orthorhombic SiTe [Cmc21], atomically thin sheet, 1 layer by r2SCAN+D4 -> energy of formation 0.04 eV/atom
tetragonal Ta4La2Si3GeC2 [I4mm] by PBEsol -> energy of formation -0.64 eV/atom
tetragonal La2SbTe3 [P4/nmm] by LDA (remark: doubtful: it includes the strain energy of another functional's geometry) -> energy of formation -1.35 eV/atom
trigonal Ga3In5Se5S3 [P3m1] by HSE06+D3(BJ) -> energy of formation -0.64 eV/atom
monoclinic Al2Zn4Sc3 [C2/m] by OFR2 (remark: doubtful: it includes the strain energy of another functional's geometry) -> energy of formation -0.44 eV/atom
Nb2C [Pnma] by HSE06 -> energy of formation -0.69 eV/atom; vs experimental value: Nb2C (β): formation enthalpy -195 kJ/mol (298.15 K)
Sc8AlInBi2N4 [Imm2] by BEEF-vdW (remark: doubtful: it includes the strain energy of another functional's geometry) -> energy of formation -1.10 eV/atom
monoclinic Bi4Mn4CaBa [Pm] by r2SCAN+rVV10 (remark: not the ground state; doubtful: it includes the strain energy of another functional's geometry) -> energy of formation -0.37 eV/atom
monoclinic Cu2Ag5 [C2/m] by N12 (remark: doubtful: it includes the strain energy of another functional's geometry) -> energy of formation 0.04 eV/atom
monoclinic Sn2TiIn3O6 [C2/m] by r2SCAN -> energy of formation -1.53 eV/atom
orthorhombic Ga2InAl3Rb4 [Imm2] by PBEsol -> energy of formation -0.04 eV/atom
rhombohedral Co3AlY2 [R-3m] by r2SCAN -> energy of formation -0.16 eV/atom
InTaO4 [Cmmm] by LDA (remark: doubtful: it includes the strain energy of another functional's geometry) -> energy of formation -2.68 eV/atom
orthorhombic Nb2TiC [Pmn21] by MS0 (remark: doubtful: it includes the strain energy of another functional's geometry) -> energy of formation -0.34 eV/atom
orthorhombic Ag3Ni5 [Fmmm] by PBEsol -> energy of formation 0.26 eV/atom
orthorhombic Al3NbTi2 [Cmmm] by PET-OMat-S (machine-learned potential) -> energy of formation -0.40 eV/atom
beta-Li3TaO4 [C2/c] by HSE06 (remark: doubtful: it includes the strain energy of another functional's geometry) -> energy of formation -2.61 eV/atom
NbMo5CN5 [Pm] by PBEsol -> energy of formation -0.62 eV/atom
tetragonal NiCo4Fe5 [P4/m] by r2SCAN+rVV10 (remark: doubtful: it includes the strain energy of another functional's geometry) -> energy of formation -0.17 eV/atom
Cr3Si4 [I4/mmm] by PBEsol -> energy of formation -0.41 eV/atom
LiAlSe2 [I-42d] by r2SCAN -> energy of formation -1.28 eV/atom
monoclinic CuRh5 [C2/m] by BEEF-vdW (remark: doubtful: it includes the strain energy of another functional's geometry) -> energy of formation 0.07 eV/atom
BeP2 [C2/c] by r2SCAN+D3(BJ) (remark: doubtful: it includes the strain energy of another functional's geometry) -> energy of formation -0.40 eV/atom
RuSn2 [I4/mcm] by vdW-DF-cx (remark: doubtful: it includes the strain energy of another functional's geometry) -> energy of formation -0.21 eV/atom